{"formula": "Ni2GaGe2", "sg": "No. 59", "case": "(100) surface plane, 8.0 Å thick film", "xc": "HSE", "remark": "doubtful", "work function Φ [eV]": 4.65}
{"formula": "AgBiSTe", "sg": "No. 129", "case": "(100) surface plane, 7.0 Å thick film", "xc": "GGA-PBEsol", "work function Φ [eV]": 4.85}